{"compound": "trigonal ScLuO3", "space_group": "P3m1, No. 156", "system": "+0.8% biaxial strain in the (0001) plane", "method": "LDA", "strain energy [meV atom⁻¹]": 1.424, "average in-plane stress (tensile positive) [GPa]": 2.531}
{"compound": "trigonal Ga2AlAs3", "space_group": "P3m1, No. 156", "system": "-2.4% biaxial strain in the (10-10) plane", "method": "PBE", "strain energy [meV atom⁻¹]": 12.19, "average in-plane stress (tensile positive) [GPa]": -3.482}
{"compound": "orthorhombic FePtNi6", "space_group": "Pmm2, No. 25", "system": "+2% biaxial strain in the (010) plane, other dimensions held", "method": "EAM (force field)", "strain energy [meV atom⁻¹]": 10.51, "average in-plane stress (tensile positive) [GPa]": 7.193}
{"compound": "trigonal SnSi3C4", "space_group": "P3m1, No. 156", "system": "+1.5% biaxial strain in the (0001) plane", "method": "LAK", "strain energy [meV atom⁻¹]": 7.839, "average in-plane stress (tensile positive) [GPa]": 6.957}
{"compound": "orthorhombic Nb2O5", "space_group": "Cmmm, No. 65", "system": "+2.4% uniaxial strain along [100], other dimensions held", "method": "r2SCAN", "remark": "doubtful: it includes the strain energy of another functional's geometry", "strain energy [meV atom⁻¹]": 15.50}
{"compound": "Cd4SeSTe2", "space_group": "Pm", "system": "-2.4% biaxial strain in the (001) plane", "method": "PET-OMat-S (machine-learned potential)", "strain energy [meV atom⁻¹]": 7.038, "average in-plane stress (tensile positive) [GPa]": -1.475}
{"compound": "orthorhombic Ge3Si5", "space_group": "Amm2, No. 38", "system": "-2% biaxial strain in the (100) plane", "method": "GFN1-xTB (tight binding)", "strain energy [meV atom⁻¹]": 8.898, "average in-plane stress (tensile positive) [GPa]": -3.132}
{"compound": "hexagonal Rb3As", "system": "+1% biaxial strain in the (0001) plane", "method": "PBE", "strain energy [meV atom⁻¹]": 0.700, "average in-plane stress (tensile positive) [GPa]": 0.244}
{"compound": "tetragonal YBiSbO4Br", "space_group": "I4/mmm, No. 139", "system": "+0.75% biaxial strain in the (001) plane", "method": "PET-OMat-S (machine-learned potential)", "strain energy [meV atom⁻¹]": 1.338, "average in-plane stress (tensile positive) [GPa]": 1.642}
{"compound": "orthorhombic Mg3SeTe2", "space_group": "Imm2, No. 44", "system": "+3% uniaxial strain along [100], other dimensions held", "method": "PET-MAD-S 1.6 (machine-learned potential)", "strain energy [meV atom⁻¹]": 5.107, "uniaxial stress (+ tensile, − compressive) [GPa]": 1.730}
{"compound": "wurtzite InP", "space_group": "P6_3mc, No. 186", "system": "+1.6% uniaxial strain along [1-100], other dimensions held", "method": "PBEsol", "strain energy [meV atom⁻¹]": 2.205, "uniaxial stress (+ tensile, − compressive) [GPa]": 1.764}
{"compound": "orthorhombic CuCo2Ge2", "space_group": "Pmma, No. 51", "system": "-1.6% biaxial strain in the (100) plane", "method": "MACE-MPA-0 (machine-learned potential)", "strain energy [meV atom⁻¹]": 6.454, "average in-plane stress (tensile positive) [GPa]": -5.087}
{"compound": "orthorhombic WMoSe4", "space_group": "Pmma, No. 51", "system": "-0.5% biaxial strain in the (001) plane", "method": "r2SCAN+D3(BJ)", "strain energy [meV atom⁻¹]": 0.416, "average in-plane stress (tensile positive) [GPa]": -0.659}
{"compound": "hexagonal Mg2In2O5", "space_group": "P6_3/mmc, No. 194", "system": "-1% biaxial strain in the (11-20) plane", "method": "PBE", "strain energy [meV atom⁻¹]": 1.476, "average in-plane stress (tensile positive) [GPa]": -1.613}
{"compound": "trigonal Zn2SeTe", "space_group": "P3m1, No. 156", "system": "+3% shear strain between [1-100] and [0001]", "method": "MACE-MPA-0 (machine-learned potential)", "strain energy [meV atom⁻¹]": 1.349, "τ [GPa]": 0.535}
{"compound": "GaSb", "system": "+1% biaxial strain in the (001) plane", "method": "PBEsol", "strain energy [meV atom⁻¹]": 1.189, "average in-plane stress (tensile positive) [GPa]": 0.767}